First-principles data

formula, symmetry, case, theory, result
Ni2BaGe2, I4/mmm, "(001) surface, NSP calculation", r²SCAN+rVV10, workfunction 1.54 eV
LuNaTe2, R-3m, hydrogen in an interstitial position (H_i), "r²SCAN, against HSE06's band edges", "donor energy level below the bottom of the conduction band 1.22 eV; acceptor energy level E_A measured from the top of the valence band 0.73 eV; trap depth of the deepest defect level, relative to the nearest band edge 0.73 eV"
Hf2CO2, P-3m1, -, DFT-r2SCAN, net spin moment 0.00 μB per atom
ZnIr3B2, I-4m2, -, DFT-r2SCAN, E_form -0.29 eV atom⁻¹
CsCl3, Pnma, -, r²SCAN+rVV10, volume 32.6 Å^3/atom
ZrGeSb, I4/mmm, (001) surface, DFT-r2SCAN, "kinetic barrier to dissociative adsorption of H2 gas with the r2SCAN meta-GGA 0.73 eV; transition-state (TS) energy for H2 splitting at the r2SCAN level 0.73 eV; E_ads(dissociated H2, adjacent fragments, r2SCAN) -0.36 eV"
Ti5Te4, I4/m, -, DFT-r2SCAN, density 6.38 g/cc
"4H-SiC, doped with 10^18.85 cm⁻³ B, grown at 2000 °C with anion share 1", -, -, VASP (PBEsol), log₁₀ of the free-hole density n_h in cm⁻³ 18.10; log₁₀ of the charge carried by compensating defects in e per cm³ 14.75; μ − μ_sat -0.646 eV